{"formula": "Ta2N3", "sg": "P-4m2, tetragonal", "xc": "r²SCAN", "heat of formation [eV per atom]": -1.25}
{"formula": "Cu3In3Ga2P2S6", "sg": "Cm", "xc": "a photovoltaic cell's simulation (drift-diffusion, with HSE06's gap and AMSET on r²SCAN's bands)", "power conversion efficiency under 638 nm laser illumination [%]": 48.1, "fill factor (FF) under a 638 nm laser [%]": 84, "zero-bias spectral responsivity (SR) at a laser wavelength of 638 nm [mA/W]": 486, "open-circuit voltage under 638 nm laser illumination [V]": 1.18}